Calculated properties

compound & symmetry & system & theory & remark & result \\
\hline
tetragonal (P42/nmc) ZrO2:Nd with Nd at a cation-site fraction of 6.25% and compensating V_O at an O-site fraction of 1.56% & - & epitaxially strained to the (111) plane of the polar phase at -2% biaxial strain, in its own lowest-energy orientation, single Zr30Nd2O63 SQS & r²SCAN & not checked against measurements; the tetragonal cell is distorted, and is tetragonal only on average & shortest axis of the pseudocubic unit cell 5.104 Å; length of the middle pseudocubic axis 5.139 Å; maximum pseudocubic lattice parameter 5.207 Å \\
Ga1 P1 & F-43m & P primary knock-on atom (PKA), single 14.3 eV recoil event, 4 Ga nearest neighbours, 144-atom supercell at 0 K, initial velocity ~3° from [-1-1-1] and 3° from the vector to one of those neighbours, aimed to miss the Ga atom 2.4 Å ahead by 0.1 Å & PBEsol on r2SCAN geometries & not checked against measurements; the pseudopotentials are a few % off in the closest collision & highest potential energy of any trajectory frame, referenced to the ideal crystal 10.41 eV \\
bare amorphous HfO2 substrate & - & reacted EtOH (split into C2H5O (on Hf) and H (on O)), coverage 0.84 × 10¹⁴ cm⁻² & r2SCAN on r2SCAN+rVV10 geometries & one small patch, and a learned potential made the glass; other products may be lower & change in the vacuum energy level from the adsorbate-free to the adsorbate-covered surface -0.44 eV \\
gas-phase dissociative ionization e⁻ + LaH(iPr)2 → La(iPr)2⁺ + H + 2 e⁻ & - & - & CCSD(T)//ωB97X-D3(BJ) & not checked against measurements & thermodynamic threshold energy at 0 K 7.33 eV \\
interstitial F in loosely packed, low-density amorphous InGaZnO4 (5.53 g/cm³) & - & - & HSE & a learned potential made the glass; not checked against measurements; a lower hop is often missed; one hop doesn't show how mobile it is & standard deviation over sites of the lowest single-hop barrier for F migration, charge -1 0.46 eV \\
splitting of surface-bound CH3CH(CH3)OH into surface-bound CH3CH(CH3)O and one hydrogen adatom on rhodium (111) precovered with methylcyclopentadienyl at an areal density of 1.9 nm⁻² & - & surface cell area 1.57 nm² & harmonic transition-state theory on r2SCAN+rVV10//rev-vdW-DF2 & the same calculation in rev-vdW-DF2 missed its lab check on clean surfaces' barriers; the slab's lower magnetic state isn't used; may be too fast, as any rise to the separated fragments isn't counted & lg(k_fwd/s⁻¹) at 200 °C 7.7; lg(k_fwd/s⁻¹) at 300 °C 8.6; lg(k_fwd/s⁻¹) at 400 °C 9.2 \\
OH adsorbed on (112)-oriented, Si-terminated tetragonal WSi2 after prior adsorption of 12.9 O atoms/nm² & - & surface cell area 1.24 nm² & RPBE//rev-vdW-DF2 & the same calculation in rev-vdW-DF2 missed its lab check on clean surfaces; the surface itself rearranges; the layer rearranges into a higher form than its reference, and a lower one may exist; may include a further rebuilding of the surface & formation energy referenced to gas-phase H2O and H2 -1.22 eV; adsorption energy difference from the bare surface (positive if weaker) -0.07 eV \\
amorphous Ga-Zn-O with Ga:Zn = 1:2 & - & Ga atom (neighbours O at 1.83, 1.83, 1.87 and 1.89 Å; nearest metal Ga at 2.93 Å; 4.3 Å from the defect) at an O vacancy with one H 2.9 Å away (charge 0; as H on metal; the missing O was bonded to 1 Ga and 3 Zn; the metals nearest to the vacant site are Zn at 1.7 Å, Zn at 1.9 Å, Ga at 3.4 Å, Zn at 3.4 Å and Ga at 3.6 Å) & r²SCAN & not checked against measurements; a learned potential made the glass; this method's Ga and In couplings were 30 to 70% too small in two measured radicals; the isotropic part lacks core polarization; this form is never the stable one in HSE06 & isotropic hyperfine parameter for ⁶⁹Ga 26.7 MHz; smallest-magnitude principal component of the ⁶⁹Ga HFC tensor 26.0 MHz; intermediate-magnitude ⁶⁹Ga A-tensor principal component 26.4 MHz; ⁶⁹Ga HFC tensor principal value of greatest magnitude 27.7 MHz \\